Within DFT-PBEsol, the (101) facet of Cu2TlSe2 (copper thallium selenide) (No. 139) (7.3-Å-thick slab) is found to have a mean nearest-neighbour distance of 2.511 Å, a vertical distance between the film's topmost and bottommost nuclei of 6.551 Å and a shortest interatomic distance of 2.306 Å.
The (10-10) facet of WTiN2 (tungsten titanium nitride) (No. 164) (9.9-Å-thick slab) was studied in DFT-PBE, where its mean nearest-neighbour distance equals 2.055 Å, its vertical distance between the film's topmost and bottommost nuclei equals 8.411 Å and its shortest interatomic distance equals 1.956 Å.
Within PBE+D3(BJ), a sheet of Ge2RhVTe6 (R3) (1 layer) is found to have a mean nearest-neighbour distance of 2.597 Å, a thickness t measured between outermost atomic centres of 3.453 Å and a unit-cell parameter a of 6.765 Å.
Within DFT-PBE, the (110) facet of CrVO4 (chromium vanadium oxide) (No. 109) (9.1-Å-thick slab) is found to have a mean nearest-neighbour distance of 1.802 Å, a vertical distance between the film's topmost and bottommost nuclei of 8.764 Å and a shortest interatomic distance of 1.719 Å.
TiSiO4 (010) (No. 65) (9.5-Å-thick slab) was studied in DFT-PBE, where its mean nearest-neighbour distance equals 1.833 Å, its vertical distance between the film's topmost and bottommost nuclei equals 8.692 Å and its shortest interatomic distance equals 1.718 Å.
Within DFT-PBEsol, rock-salt TiN (001) (No. 225) (4.2-Å-thick slab) is found to have a mean nearest-neighbour distance of 2.032 Å, a vertical distance between the film's topmost and bottommost nuclei of 2.159 Å and a shortest interatomic distance of 2.032 Å.
Within DFT-PBE, monoclinic In2Ge2O7 (110) (5.3-Å-thick slab) is found to have a mean nearest-neighbour distance of 1.844 Å, a vertical distance between the film's topmost and bottommost nuclei of 4.479 Å and a shortest interatomic distance of 1.768 Å.
Within DFT-PBEsol, SiO2 (100) (No. 33) (10.2-Å-thick slab) is found to have a mean nearest-neighbour distance of 1.582 Å, a vertical distance between the film's topmost and bottommost nuclei of 9.008 Å and a shortest interatomic distance of 1.528 Å.